DFT results

Pb2Sn2SeTe3 in C2/m, (100) surface, 14.5 Å film; DFT-HSE06; CBM depth below vacuum 4.01 eV
orthorhombic Ti2Ta2Zn(010) slab in Fmmm, orthorhombic, 8.7 Å film; DFT-r2SCAN; theoretical band gap 0.00 eV